DFT results

* InGaZnO4 quenched into the amorphous state at 270 K ps⁻¹, O atom (bonded to 2 In, 1 Ga and 1 Zn; 3.55 Å from the defect) at interstitial H (charge +1; as a hydroxyl; nearest metals Zn at 2.5 Å, In at 2.8 Å, In at 2.8 Å, Ga at 3.0 Å and In at 3.1 Å): LAK on r²SCAN geometries (remark: such values missed their lab check; a learned potential made the glass) quadrupole coupling C_Q of ¹⁷O 3.22 MHz